Simulation summary

Formula & Case & Theory & Remark & Bilayer energy minus that of the AbC AbC stacking sequence [meV per unit cell] & Distance from the top atomic plane of the lower layer to the bottom atomic plane of the upper layer [Å] & Electrostatic potential jump from the vacuum below to the vacuum above [mV] \\
\hline
parallel MgCl2/ZrS2 bilayer (MgCl2 on top) halfway between AbC AbC and AbC BcA stacking & anion positions in capital letters, lowest plane first, strained to remove the lattice mismatch & optB86b-vdW & not checked against measurements & 15.71 & 3.165 & 95.6 \\